DFT results

Within r2SCAN+rVV10, CuSbAs2 (I-42d) (at a temperature of 600 K) is found to have a phonon frequency below which 50% of the heat is carried for a grain size of 100 nm of 51 cm⁻¹ and a phonon frequency below which 90% of the heat is carried for a grain size of 100 nm of 101 cm⁻¹.
Within r2SCAN+U and HSE06, CsFeHPO4F2 (C2221) is found to have a static dielectric constant of 9.3.
Holes in Ba2DySbO6 (Fm-3m) was studied in r2SCAN with spin–orbit coupling, where its Seebeck coefficient S at T = 300 K and doping concentration 1e+18 cm⁻³ equals 750 μV/K, its Seebeck coefficient S at T = 300 K and doping concentration 1e+19 cm⁻³ equals 552 μV/K, its Seebeck coefficient S at T = 300 K and doping concentration 1e+20 cm⁻³ equals 355 μV/K and its Seebeck coefficient S at T = 300 K and doping concentration 1e+21 cm⁻³ equals 167 μV/K.
Sn3As4 (P-43m) (at a temperature of 300 K) was studied in r2SCAN+rVV10, where its median phonon MFP for thermal transport equals 64 nm, its median group velocity vg of the heat carriers equals 1.7 km/s and its κ-weighted median phonon relaxation time equals 39 ps.
Ag2SnTeS2 (Cmc21) was studied in r2SCAN with spin–orbit coupling (remark: The undoped crystal's own electrons and holes change the coefficient by 10 μV/K or more up to 10¹⁸ per cm³ at 600 K and up to 10¹⁹ at 900 K, and the second set's often at heavier doping and lower temperature too. Those values, of which some even have their sign reversed, hang on the gap, and on giving electrons and holes the same relaxation time. r2SCAN usually makes a gap too narrow. HSE06 gives these bands a gap of 1.06 eV), where its undoped Seebeck coefficient at 300 K in the density-of-states scattering model equals -870 μV/K, its undoped Seebeck coefficient at 600 K in the density-of-states scattering model equals -416 μV/K and its undoped Seebeck coefficient at 900 K in the density-of-states scattering model equals -263 μV/K.
Within r²SCAN, KLiYF5 (P21/c) (remark: without LO-TO splitting) is found to have a highest phonon wavenumber at q = 0 (without LO–TO splitting) of 569 cm⁻¹.
Ni(VO)2(PO4)2·4H2O (I4/m) was studied in r2SCAN+U, where its rms thermal displacement of P atoms parallel to c at 298 K equals 0.088 angstrom, its rms displacement of P perpendicular to c at 298 K equals 0.066 angstrom, its rms thermal displacement of O atoms parallel to c at 298 K equals 0.100 angstrom and its rms displacement of O perpendicular to c at 298 K equals 0.110 angstrom.
Holes in the valence band of AuO (C2/c) was studied in r2SCAN with spin–orbit coupling (remark: The undoped crystal's own electrons and holes change the coefficient by 10 μV/K or more up to 10²⁰ per cm³ at 300 K, up to 10²¹ at 600 K and up to 10²¹ at 900 K, and the second set's often at heavier doping and lower temperature too. Those values, of which some even have their sign reversed, hang on the overlap, and on giving electrons and holes the same relaxation time. r2SCAN can close a real gap. HSE06 gives these bands a gap of 0.08 eV), where its Seebeck coefficient S at T = 300 K and doping concentration 1e+18 cm⁻³ equals -4 μV/K, its Seebeck coefficient S at T = 300 K and doping concentration 1e+19 cm⁻³ equals -3 μV/K, its Seebeck coefficient S at T = 300 K and doping concentration 1e+20 cm⁻³ equals 0 μV/K and its Seebeck coefficient S at T = 300 K and doping concentration 1e+21 cm⁻³ equals 32 μV/K.
ZnGdPO (R-3m) (at a temperature of 300 K) was studied in r²SCAN, where its intragrain lattice thermal conductivity along a for a grain size of 100 nm equals 5.6 W/m·K, its lattice thermal conductivity along the b axis within a single 100 nm grain equals 5.6 W/m·K and its lattice thermal conductivity along the c axis within a single 100 nm grain equals 2.6 W/m·K.
Within r²SCAN, Sr10MgRu4O20 (I4/m) (at 300 K) is found to have a phonon frequency below which 50% of the heat is carried for a grain size of 100 nm of 70 cm⁻¹ and a phonon frequency below which 90% of the heat is carried for a grain size of 100 nm of 305 cm⁻¹.
BeHg2Te3 (Cmc21) was studied in r²SCAN (remark: signs depend on the cell's orientation), where its d33 (SHG) equals 160 pm/V, its d32 (SHG) equals -80.0 pm/V and its d31 (SHG) equals -70.0 pm/V.
Within r2SCAN+U, SrV2O10P2 (Fdd2) (at a temperature of 600 K) is found to have a median phonon MFP for thermal transport of 12 nm, a median group velocity vg of the heat carriers of 3.6 km/s and a κ-weighted median phonon relaxation time of 3.6 ps.
α-Zn2BaAs2 (Pnma) (at a temperature of 300 K) was studied in r²SCAN, where its ω at 50% κph accumulation equals 39 cm⁻¹ and its ω at 90% κph accumulation equals 112 cm⁻¹.
Na3Gd(BO3)2 (P21/c) was studied in r²SCAN, where its constant-volume specific heat capacity at 298 K equals 0.616 kJ/(kg K).
Ta2ZnO6 (P42/mnm) was studied in r²SCAN, where its vibrational free energy at 50 K equals 66 meV/atom, its vibrational free energy at 100 K equals 64 meV/atom, its vibrational free energy at 200 K equals 54 meV/atom, its vibrational free energy at 298 K equals 36 meV/atom, its vibrational free energy at 600 K equals -54 meV/atom and its vibrational free energy at 1000 K equals -228 meV/atom.
Ca8N4S (F-43m) (at a temperature of 600 K) was studied in r²SCAN, where its lattice heat conductivity equals 1.9 W/m·K, its isotope-pure lattice thermal conductivity (LTC) equals 1.9 W/m·K, its phonon thermal conductivity for a grain size of 100 nm equals 1.6 W/m·K, its lattice thermal diffusivity (D_lat) equals 1.1 mm²/s, its CV equals 1.78 MJ/(m³ K) and its Cv-weighted anharmonic phonon linewidth as % of frequency equals 7.4.